Simulation summary

crystal & symmetry & system & method & remark & result \\
\hline
InSb-I & - & Sc$_\text{In}$, μ$_i$ = μ$_i$(pure element) for every species & HSE06 & an unsure finite-size correction; a hybrid suits this metal reservoir poorly; not checked against measurements & defect formation energy with E$_F$ halfway between the VBM and CBM -0.60 eV; favoured charge state with the Fermi energy at the middle of the band gap 0.00 e; defect formation energy of the 0 charge state for E$_F$ at the valence band edge -0.60 eV \\
cubic In$_{3}$AlAs$_{4}$ & #215 & Br-for-As substitution, ordered alloy, chemical potentials referenced to the elemental phases & r²SCAN+rVV10 with HSE06 band edges & not checked against measurements & defect formation energy with E$_F$ halfway between the VBM and CBM 0.13 eV; favoured charge state with the Fermi energy at the middle of the band gap 2 e \\
cubic Ga$_7$AlAs$_8$ & F-43m & Pd$_\text{i}$, ordered compound, μ$_i$ set to the pure elements & rev-vdW-DF2 with HSE06 band edges & a lower state may be missing; not checked against measurements & defect formation energy with E$_F$ halfway between the VBM and CBM 1.23 eV; favoured charge state with the Fermi energy at the middle of the band gap 0.00 e \\
antiferroelectric PbZrO$_3$ & - & K$_\text{Zr}$, μ$_i$ = μ$_i$(pure element) for every species & rev-vdW-DF2 with HSE06 band edges & not converged with the cell's size; not checked against measurements & defect formation energy with E$_F$ halfway between the VBM and CBM 7.01 eV; favoured charge state with the Fermi energy at the middle of the band gap -3 e \\
γ-InSe & R3m & Pt$_\text{i}$, μ$_i$ = μ$_i$(pure element) for every species & rev-vdW-DF2 with HSE06 band edges & a lower state may be missing; not checked against measurements & defect formation energy with E$_F$ halfway between the VBM and CBM 0.54 eV; favoured charge state with the Fermi energy at the middle of the band gap 0.00 e \\
alpha-quartz GeO$_2$ & - & Gd on the Ge site, μ$_i$ = μ$_i$(pure element) for every species & rev-vdW-DF2 with HSE06 band edges & not converged with the cell's size; the guest's 4f shell is frozen; not checked against measurements & defect formation energy with E$_F$ halfway between the VBM and CBM -2.00 eV; favoured charge state with the Fermi energy at the middle of the band gap -1 e \\
cubic MgZn$_7$Se$_8$ & F-43m & Br$_\text{Se}$, ordered-alloy host, Wyckoff position 16e, coordinated by 3 Zn and 1 Mg (mean bond length 2.47 Å), elemental reservoirs & HSE06 & not checked against measurements & defect formation energy with E$_F$ halfway between the VBM and CBM 0.14 eV; favoured charge state with the Fermi energy at the middle of the band gap 1 e; defect formation energy of the +1 charge state for E$_F$ at the valence band edge -1.11 eV \\
tetragonal InAlP$_2$ & P-4m2 & Se$_\text{P}$, μ$_i$ = μ$_i$(pure element) for every species & r²SCAN with HSE06 band edges & not checked against measurements & defect formation energy with E$_F$ halfway between the VBM and CBM -0.29 eV; favoured charge state with the Fermi energy at the middle of the band gap 1 e \\